Computed values

## a-InGaZnO4 model prepared by cooling at 3 K/ps, Ga atom (bonded to 4 O at 1.79 to 1.89 Å), melt-quench model no. 5, without defects
r2SCAN with semicore states results
remark: such values missed their lab check; a learned potential made the glass
⁷¹Ga quadrupole coupling constant (C_Q): -21.9 MHz